Calculated properties

r2SCAN on HSE06 geometries run on HfZrO4 in Pc, S on O's site, polar orthorhombic phase, Hf and Zr in alternate (001) planes, charge -1, spin 1/2, on the O site with 1 Hf and 2 Zr at a mean 2.11 Å, about C1 symmetry, nucleus: Zr with 6 O at 2.10 to 2.38 Å and 1 S at 2.37 Å, with the most spin (remark: hardly checked against measurements for such a metal; much of the isotropic part may be the PAW potential's error; the isotropic part is numerically unsure by about 3 MHz; the orbital term is left out, and may be large; the isotropic part lacks core polarization; in a test radical the isotropic part was over 25% off the all-electron value) finished: isotropic ⁹¹Zr HFCC = 55.1 MHz
DD-PBE0 on HSE06 geometries run on monoclinic ZrO₂, substitutional iridium impurity at the zirconium site, charge -2, spin 1/2, about C1 symmetry, nucleus: Zr with 7 O at 2.05 to 2.34 Å, 3.63 Å from the atom with the most spin (remark: hardly checked against measurements for such a metal; this charge is never the stable one; the isotropic part is numerically unsure by about 3 MHz; the isotropic part lacks core polarization) finished: isotropic ⁹¹Zr HFCC = -11.3 MHz
r2SCAN on HSE06 geometries run on zircon-type ZrSiO₄, pair made of a substitutional fluorine impurity at the oxygen site and a vacancy on the silicon sublattice, charge 0, spin 1/2, about Cs symmetry, nucleus: Zr with 8 O at 2.14 to 2.20 Å, 2.16 Å from the atom with the most spin (remark: the isotropic part is numerically unsure by about 3 MHz; the isotropic part lacks core polarization; in a test radical the isotropic part was over 25% off the all-electron value) finished: isotropic ⁹¹Zr HFCC = 4.53 MHz